Simulation summary

Crystal & Case & Method & Remark & Soft phonon frequency for polarization along a [cm-1] & Wavenumber of the soft transverse optical phonon polarised along b [cm-1] & Soft-mode frequency ω$_s$ in the c direction [cm-1] & Relative weight of the soft mode in the phonon part of the permittivity (E ∥ a) & Fraction of the b-axis ionic permittivity due to the soft mode & Proportion of the ionic dielectric response along c arising from the soft phonon \\
\hline
perovskite KTaO3 & (001) film at +2% biaxial strain, space group Amm2, pseudocubic axes a ≤ b & LDA & the same calculation in r2SCAN+rVV10 missed its lab check; the cell is polar, so this may be a frozen ferroelectric's response; r2SCAN+rVV10 missed a lab check of how strain shifts anatase's soft mode; the soft mode is very sensitive to the pseudopotentials & 159 & 159 & 202 & 0.28 & 0.28 & 0.87 \\